Computed values

DFT (PBEsol) gives GaAl3N3As (No. 6) a polycrystalline transverse sound velocity of 3.992 km/s and a Debye characteristic temperature from elastic data of 560.5 K.
DFT (PBEsol) gives Pb2Ga2O5 (No. 46) a polycrystalline transverse sound velocity of 2.205 km/s and a Debye characteristic temperature from elastic data of 309.2 K.